First-principles data

[DD-PBE0 on HSE06 geometries] alpha-gallium nitride, Sc–Zn defect pair (Sc_Ga–Zn_Ga), charge 0, spin 1/2, about Cs symmetry, nucleus: Ga with 4 N at 1.93 to 1.96 Å, 1.95 Å from the atom with the most spin, mean of 2 alike (remark: the isotropic part lacks core polarization): Fermi contact term for ⁶⁹Ga = -80.2 MHz, anisotropic part (A∥ − a_iso)/2 of the ⁶⁹Ga hyperfine interaction = 1.81 MHz
[DD-PBE0 on HSE06 geometries] rutile SnO2 (space group P42/mnm), Ga on Sn's site next to N on O's site, charge -1, spin 1/2, about C2v symmetry, nucleus: Ga with 5 O at 1.98 to 2.04 Å and 1 N at 2.03 Å, part of the defect, 2.03 Å from the atom with the most spin (remark: the isotropic part lacks core polarization): Fermi contact term for ⁶⁹Ga = -96.7 MHz, anisotropic part (A∥ − a_iso)/2 of the ⁶⁹Ga hyperfine interaction = -1.27 MHz
[r²SCAN on HSE06 geometries] 3C-gallium phosphide, Si–Si defect pair (Si_Ga–Si_Ga), charge +1, spin 1/2, about C2v symmetry, nucleus: Ga with 4 P at 2.35 to 2.37 Å, 7.66 Å from the atom with the most spin, mean of 2 alike (remark: rough, as it's sensitive to the k-mesh; the isotropic part lacks core polarization; in a test radical the isotropic part was over 25% off the all-electron value): Fermi contact term for ⁶⁹Ga = 89.5 MHz, anisotropic part (A∥ − a_iso)/2 of the ⁶⁹Ga hyperfine interaction = 2.76 MHz
[PBEsol on HSE06 geometries] monoclinic zirconia (space group P21/c), Ga–Ti defect pair (Ga_Zr–Ti_Zr), charge 0, spin 1/2, about C1 symmetry, nucleus: Ga with 4 O at 1.90 to 1.99 Å, part of the defect, 2.61 Å from the atom with the most spin (remark: a lower, rearranged state exists; the isotropic part lacks core polarization): Fermi contact term for ⁶⁹Ga = -26.9 MHz, anisotropic part (A∥ − a_iso)/2 of the ⁶⁹Ga hyperfine interaction = 0.47 MHz
[HSE06] beta-gallium oxide (space group C2/m), vanadium on the Ga site, charge +1, spin 1/2, on the Ga site with 6 O at a mean 2.00 Å, about Cs symmetry, nucleus: Ga with 4 O at 1.83 to 1.88 Å, 3.47 Å from the atom with the most spin, mean of 2 alike (remark: the isotropic part lacks core polarization): Fermi contact term for ⁶⁹Ga = 4.72 MHz, anisotropic part (A∥ − a_iso)/2 of the ⁶⁹Ga hyperfine interaction = 0.62 MHz
[PBEsol on HSE06 geometries] cubic gallium arsenide, W on the Ga site (W_Ga), charge +1, spin 1, about Td symmetry, nucleus: Ga with 4 As at 2.45 to 2.49 Å, 4.04 Å from the atom with the most spin, mean of 12 alike (remark: the isotropic part lacks core polarization): Fermi contact term for ⁶⁹Ga = 62.9 MHz, anisotropic part (A∥ − a_iso)/2 of the ⁶⁹Ga hyperfine interaction = 3.16 MHz
[DD-PBE0 on HSE06 geometries] wurtzite aluminum nitride (space group P63mc), Ga–Hf defect pair (Ga_Al–Hf_Al), charge 0, spin 1/2, about C1 symmetry, nucleus: Ga with 4 N at 1.93 to 1.95 Å, part of the defect, 3.14 Å from the atom with the most spin (remark: rough, as it's sensitive to the k-mesh; the isotropic part lacks core polarization): Fermi contact term for ⁶⁹Ga = -11.4 MHz, anisotropic part (A∥ − a_iso)/2 of the ⁶⁹Ga hyperfine interaction = -0.91 MHz
[DD-PBE0 on HSE06 geometries] ordered Hf0.5Zr0.5O2 (space group Pc), Al–Ga defect pair (Al_Zr–Ga_Hf), polar orthorhombic phase, Hf and Zr in alternate (001) planes, charge -1, spin 1/2, about C1 symmetry, nucleus: Ga with 5 O at 1.92 to 2.12 Å, part of the defect, 2.31 Å from the atom with the most spin (remark: this charge is never the stable one; the isotropic part lacks core polarization): Fermi contact term for ⁶⁹Ga = -22.5 MHz, anisotropic part (A∥ − a_iso)/2 of the ⁶⁹Ga hyperfine interaction = -0.25 MHz